crystal; space group; case; theory; remark; result
uncovered (111) face of copper; -; "surface Cu atom (bonded to 9 Cu, and to O of the adsorbate; level with the adsorbate-free surface's top heavy atom; one of 5 alike) beside reacted HNO3 (split into NO2 (on Cu) and OH (on Cu)), at a coverage of 1.14/nm²"; r²SCAN on r²SCAN+rVV10 geometries; other products may be lower; "ground-state partial charge on Cu from Bader analysis 0.20 e; Bader charge on Cu in the core-hole state, including the charge of the hole 0.69 e; initial-state Cu 2p3/2 CLS range over like atoms (max − min) 0.35 eV"
AuAl2; Fm-3m; Cu diffusion via vacancies, substituting for Al, as a complex with a vacant Al site; r2SCAN meta-GGA; -; "Bader charge of Cu in the lowest-energy configuration 0.12 e; Cu magnetic moment in the lowest-energy configuration 0 μ_B; defect relaxation volume in the ground state -4.3 Å^3; minimum Cu-Au distance in the ground state 2.62 Å; minimum Cu-Al distance in the ground state 2.88 Å"
bare Cu2O(111); -; "surface Cu atom (bonded to O, and to N of the adsorbate; 0.4 Å below the adsorbate-free surface's top heavy atom) beside reacted SiH2(NEt2)2 (split into C8H21N2Si (on Cu and O) and H (on Cu)), coverage 0.81 per nm²"; r²SCAN on r²SCAN+rVV10 geometries; "another termination may be more stable; the surface is metastable, as it has a lower form; includes a rearrangement of the slab; other products may be lower"; "ground-state partial charge on Cu from Bader analysis 0.54 e; Bader charge on Cu in the core-hole state, including the charge of the hole 1.13 e"
monoclinic HfO2; -; Ba–Cu complex (Ba(Hf)–Cu(i)), charge -1, atom: Cu with 4 O at 1.96 to 2.09 Å and 3 Hf at 2.50 to 2.80 Å, part of the defect; r2SCAN meta-GGA; -; ground-state q_Bader(Cu) 0.64 e
Mo3Al; Pm-3n; Mo-site Cu; r2SCAN meta-GGA; -; "Bader charge on Cu -0.48 e; μ(Cu) 0 μ_B; trace of the relaxation volume tensor -1.3 Å^3; closest Cu-Mo contact 2.53 Å; closest Cu-Al contact 2.71 Å"
ScAl; Pm-3m; Cu diffusion via vacancies, substituting for Sc, as a complex with a vacant Sc site; r2SCAN meta-GGA; -; "Bader atomic charge of copper in the transition-state configuration -1.08 e; μ(Cu) at the transition state 0 μ_B; transition-state relaxation volume -10.7 Å^3; nearest copper-aluminum distance at the transition state 2.57 Å; nearest copper-scandium distance at the transition state 2.89 Å"